Calculated properties

PET-OMat-S (machine-learned potential) gives the (1 0 0) surface plane of Ga2InSc2N5 (C2/m, monoclinic) (10.4 Å film) a surface formation energy of 1.32 J/m². DFT-HSE06 predicts that the (1 1 0) surface plane of RhSc5Mg4 (P4/mmm, tetragonal) (9.2 Å film) (remark: doubtful: it includes the strain energy of another functional's geometry) has a surface formation energy of 1.16 J/m². DFT-HSE06 predicts that the (1 0 1) surface plane of ZnRh5W4 (P4/mmm, tetragonal) (5.4 Å film) (remark: doubtful: it includes the strain energy of another functional's geometry) has a surface formation energy of 3.01 J/m². r²SCAN+D4 gives the (0 1 0) surface plane of CdLiCsO2 (P-1, triclinic) (22.5 Å film) (remark: doubtful: it includes the strain energy of another functional's geometry) a surface formation energy of 0.65 J/m². MACE-MPA-0 (machine-learned potential) predicts that the (1 0 0) surface plane of InZrTe (I4/mmm, tetragonal) (4.0 Å film) has a surface formation energy of 0.64 J/m². MS0 predicts that the (1 0 1) surface plane of AlMg4Ca5 (P4/mmm, tetragonal) (7.6 Å film) (remark: doubtful: it includes the strain energy of another functional's geometry) has a surface formation energy of 0.71 J/m². DFT-PBEsol predicts that the (11-20) surface plane of CdPb2Se2Te (P-3m1, trigonal) (8.6 Å film) has a surface formation energy of 0.29 J/m². DFT (LDA) gives the (110) surface of Sc4RhPd3 (P4/mmm) (9.1 Å film) (remark: doubtful: it includes the strain energy of another functional's geometry) a surface formation energy of 1.61 J/m². DFT-PBEsol gives the (1 0 0) surface plane of AlPdMg4 (I422, tetragonal) (13.4 Å film) a surface formation energy of 0.97 J/m². vdW-DF2 gives the (0 1 0) surface plane of BaSiTe3 (P-1, triclinic) (7.7 Å film) (remark: doubtful: it includes the strain energy of another functional's geometry) a surface formation energy of 0.26 J/m². DFT-HSE06 predicts that the (1 1 0) surface plane of CuSc3O (Cmcm, orthorhombic) (9.4 Å film) (remark: doubtful: it includes the strain energy of another functional's geometry) has a surface formation energy of 1.43 J/m². DFT-HSE06 gives the (0 1 0) surface plane of AuAg3S2 (Ibam, orthorhombic) (19.0 Å film) a surface formation energy of 0.15 J/m². DFT-PBEsol gives the (11-20) surface of LaYZn2In2 (P-3m1) (4.6 Å film) a surface formation energy of 1.18 J/m². DFT-r2SCAN gives the (110) surface of Rb2NbF2Br4 (C2/m) (11.9 Å film) a surface formation energy of 0.07 J/m². r²SCAN+SOC predicts that the (0 1 0) surface plane of GaAgSr2 (Amm2, orthorhombic) (6.8 Å film) (remark: doubtful: it includes the strain energy of another functional's geometry) has a surface formation energy of 0.65 J/m². EAM (force field) gives the (1 1 0) surface plane of Co2Mo2W (I4mm, tetragonal) (10.9 Å film) a surface formation energy of 2.15 J/m². DFT-r2SCAN predicts that the (1 1 0) surface plane of Al3CoRhIr (P4mm, tetragonal) (4.2 Å film) has a surface formation energy of 2.22 J/m². HSE12s predicts that the (1 1 0) surface plane of AlLa2Mg (Fm-3m, cubic) (5.4 Å film) (remark: doubtful: it includes the strain energy of another functional's geometry) has a surface formation energy of 0.90 J/m². BEEF-vdW gives the (0 0 1) surface plane of AlAu3Pd (C2/m, monoclinic) (18.4 Å film) (remark: doubtful: it includes the strain energy of another functional's geometry) a surface formation energy of 1.08 J/m². DFT-PBEsol gives the (11-20) surface of SrCuAs (P-6m2) (8.3 Å film) a surface formation energy of 0.96 J/m². DFT-PBEsol predicts that the (10-10) surface of PbSnS2 (P-3m1) (8.3 Å film) (remark: doubtful: the cells may differ in a second way, such as a distortion that only some of them made, so their differences needn't come from the stated change) has a surface formation energy of 0.42 J/m². DFT-PBEsol gives the (10-10) surface plane of Al3Ni2Pt (P-3m1, trigonal) (3.6 Å film) a surface formation energy of 2.07 J/m². DFT (LDA) gives the (1 1 0) surface plane of Sc3BC3 (P4/mmm, tetragonal) (9.3 Å film) (remark: doubtful: it includes the strain energy of another functional's geometry) a surface formation energy of 1.51 J/m². HISS gives the (1 1 0) surface plane of Sn3CdTe4 (P4/mmm, tetragonal) (9.3 Å film) (remark: doubtful: it includes the strain energy of another functional's geometry) a surface formation energy of 0.21 J/m².